Calculated properties

Compound, System, Theory, Remark, "Reaction energy for chemisorption from the gas, with reaction at the surface (negative = exothermic) [eV]"
acetic acid (HAc) on a bare (110)-oriented RuO2 substrate, "coverage 0.85 per nm², reacted: split into C2H3O2 (on Ru) and H (on O), 1 O-H bond opened", r2SCAN+rVV10, this method missed its lab check; the slab's magnetism is unchecked; the slab's magnetism is probably much exaggerated; other products may be lower, -2.93